DFT results

With HSE06 hybrid DFT, we obtain for LiNbO3-type manganese metastannate a calculated least direct gap of 2.06 eV.